First-principles data

r2SCAN predicts that a (0001)-oriented surface of dhcp Al (11.8 Å film) has a mean nearest-neighbour distance of 2.808 angstrom, a height difference between the highest and lowest nuclei in the film of 9.399 angstrom and a shortest interatomic contact of 2.808 angstrom.

PBE+D3(BJ) gives Bi4SeS3Cl4 (Pm) a directional harmonic mean hole mass ⟨1/mh*⟩⁻¹ of 0.817 m0.

WC gives a neutral Sn vacancy in antifluorite Mg2Sn (Fm-3m) (24-atom cell) (remark: doubtful) a density of electronic states g(E) within roughly 0.4 eV on either side of the Fermi level of 0.227 states/eV per atom.

r2SCAN gives the (100) surface of GaAl2P3 (Imm2) (7.7 Å film) an ionization potential (IP) of 5.93 eV.

PBE gives Zn4SnGeSi2N8 (P1) an electron effective mass m* of 0.22 m0.

TPSS predicts that a neutral aluminum antisite on the carbon site (6-fold site) in rhombohedral Al4C3 (R-3m) (under -1.5% of biaxial strain in the (0001) plane, 28-atom cell, C-rich) (remark: doubtful: it includes the strain energy of another functional's geometry) has an energy of formation of 6.29 eV.

rigid-ion Morse (force field) gives MgZn2O3 (Ama2) a mixing energy relative to MgO and ZnO in the Pm-3n structure of 0.232 meV/atom.

vdW-DF gives a tungsten atom occupying a niobium lattice site in SbNbS4 (P-6m2) (8.33% W) a density of electronic states g(E) within roughly 0.4 eV on either side of the Fermi level of 0.522 states/eV per atom.